Calculated properties

We ran PBEsol ΔSCF on HSE06 geometries on a Si atom (bonded to 4 O at 1.61 to 1.65 Å; 4.3 Å into the amorphous SiO2 from the interface) in a stack of SiO2/4H-SiC(1-100) interface (remark: atoms' shifts narrowly missed their lab check; one small model of the interface; the frozen core made Si's shifts 12% too large in test molecules; includes this model's interface dipole) and found that its core-level shift (CLS) of Si 2p from its mean binding energy at interior sites of the 4H-SiC is 2.62 eV, its initial-state shift of the silicon 2p binding energy from its mean value inside the 4H-SiC is 1.14 eV and its electronic relaxation contribution to the Si 2p BE shift from the average over interior silicon atoms of the 4H-SiC is 1.48 eV.
We ran HSE06 ΔSCF on a Si atom (bonded to 1 O at 1.67 Å and 3 Si at 2.34 to 2.43 Å; 3.1 Å into the Si from the interface) in a stack of SiO2 on Si(110) (model 2) (remark: atoms' shifts narrowly missed their lab check; one small model of the interface; the frozen core made Si's shifts 12% too large in test molecules) and found that its Si 2p XPS peak shift towards higher binding energy from the average position inside the elemental silicon is 1.00 eV.
We ran PBEsol ΔSCF on r²SCAN geometries on the In-In pair (In_Si–In_Si) in Si-I (charge 0, atom: Si with 3 Si at 2.33 to 2.36 Å and 1 In at 2.49 Å, 2.5 Å from the defect) (remark: such values missed their lab check; one k-point can split like atoms by about 0.3 eV; the frozen core may make Si's shifts 10 to 20% too large) and found that its Si 2p core-level shift relative to the perfect crystal is -0.33 eV.
When a Si atom (bonded to 3 O at 1.61 to 1.64 Å and 1 N at 1.73 Å; 0.8 Å into the amorphous SiO2 from the interface) in a stack of SiO2 on the Si3N4 substrate in model 2 is calculated with HSE06 ΔSCF (remark: atoms' shifts narrowly missed their lab check; one small model of the interface; the frozen core made Si's shifts 12% too large in test molecules; includes this model's interface dipole), the Si 2p XPS peak shift towards higher binding energy from the average position inside the amorphous Si3N4 is 1.29 eV.